Calculated properties

Q: What does HSE06//r²SCAN+rVV10 give for initially bare Si(100), with buckled dimers (p(2×2)), after adsorbing 1.7 I per nm² (1.18 nm² cell) (remark: r2SCAN+rVV10 missed its lab check on level shifts)?
A: The HOMO level of the slab's upper half relative to vacuum is -5.67 eV and the E$_{LUMO}$ − E$_{vac}$ for the upper half of the slab is -4.76 eV.

Task: estimate the HSE06//r²SCAN+rVV10 result for initially bare α-quartz SiO2(0001), closed by siloxane bridges, after replacing 7.0 O per nm² by S (1.44 nm² surface cell).
Answer: HOMO level of the slab's upper half relative to vacuum -7.08 eV and E$_{LUMO}$ − E$_{vac}$ for the upper half of the slab -2.28 eV